Computed values

[DFT (r2SCAN)] GaYb2Ge2 [P4/mbm]: magnetic moment per atom = 0.0 μB per atom
[DFT (r2SCAN)] Tl3PtPd2 [Cccm]: magnetic moment per atom = 0.0 μB per atom
[r²SCAN+rVV10] NbI2Cl3 [Pmn21]: magnetic moment per atom = 0.0 μB per atom
[DFT (r2SCAN)] SnNi2Li [Fm-3m]: magnetic moment per atom = 0.0 μB per atom